| Crystal | Symmetry | System | Functional | Result |
|---|---|---|---|---|
| Ni₃Ta₂ | P4/mmm | - | r2SCAN meta-GGA | formation energy -0.28 eV/atom |
| Sn₂Al₂Sr₃ | Immm | - | DFT (PBE) | net magnetic moment 0.00 μB/atom |
| Co₃MnY₂ | R-3m | - | r2SCAN meta-GGA | largest atomic moment 3.35 μB; magnetisation 0.76 T; size of the spin polarisation at Fermi level 51 %; lead of parallel spins over the best other order 74 meV per magnetic atom |
| TlOF | C2/c | - | r2SCAN meta-GGA | calculated least direct gap 1.42 eV |
| InNa₅S₄ | P2₁/m | - | HSE06 hybrid DFT | calculated band gap 3.06 eV |
| Pt₂PdU | P4/mmm | - | r²SCAN+rVV10 | volume 17.6 Å³/atom |
| Mn₃F₈ | P-1 | - | r²SCAN+U | density 3.56 g/cm³; energy above competing phases 16 meV/atom |
| Lu₂Ba₃O₅S | P4/mmm | - | r2SCAN meta-GGA | formation energy -3.21 eV/atom |
| Mn₂LaGe₂ | I4/mmm | - | DFT (PBEsol) | formation energy -0.44 eV/atom |
| sanguite (CuKCl₃) | - | - | HSE06 hybrid DFT | calculated least direct gap 2.96 eV |
| Na3As | P63cm | start: r²SCAN | GW (G₀W₀@r²SCAN) | calculated band gap 1.13 eV |
| BaMnCl5 | P4/mmm | - | r²SCAN+U | density 2.94 g/cm³; states at Fermi level 0.212 per eV per atom |